With r²SCAN+rVV10, we obtain for single Cs adatom on a free-standing pristine 1H-WS2 monolayer (at its adsorption site) an atoms-in-molecules (AIM) charge on Cs of 0.91 e and a shortest Cs-S distance of 3.41 Å. With r²SCAN+rVV10, we obtain for one Cs atom on a free-standing graphene membrane with an O-substituted one-ring nanopore (6 C atoms missing, 6 rim atoms replaced by O) (at its adsorption site) an atoms-in-molecules (AIM) charge on Cs of 0.94 e and a shortest Cs-O distance of 3.06 Å. With r²SCAN+rVV10, we obtain for lone cesium atom on a free-standing one-layer h-BN membrane with a 21.8° pentagon/heptagon tilt grain boundary of the B-B bonded type (initial adsorption site, atom arriving from below) an atoms-in-molecules (AIM) charge on Cs of 0.82 e, a Hirshfeld atomic spin moment, Cs of 0.11 μB, a net spin magnetization of 1 μB, a shortest Cs-B distance of 3.04 Å and a shortest Cs-N distance of 3.26 Å.